Calculated properties

1. La$_4$Cu$_2$LiZnSi$_4$ (#44): LDA (remark: doubtful: it includes the strain energy of another functional's geometry) energy of mixing from La2CuZnSi2 and La2CuLiSi2 in the P-6m2 structure 0.974 meV/atom